Crystal & Space group & Theory & Formation energy from the elements [eV atom⁻¹] \\
\hline
cubic AuNi$_3$N & Pm$\bar{3}$m & r²SCAN & -0.04 \\
monoclinic Sr$_2$LiGe$_6$ & Cm & r²SCAN & -0.31 \\
hexagonal Ru$_3$B$_4$ & P6$_3$/mmc & r²SCAN & -0.36 \\
trigonal Rb$_3$BrF & P3m1 & optB86b-vdW & -1.77 \\
KBeAs & P63/mmc & r²SCAN+rVV10 & -0.54 \\
orthorhombic BiThSb & Pnma & r²SCAN & -0.80 \\
tetragonal SbSCl (antimony sulfochloride) & P4/nmm & r²SCAN+D4 & -0.54 \\
tetragonal TiOF$_2$ (titanium oxydifluoride) & P4/mmm & vdW-DF3-opt2 & -3.33 \\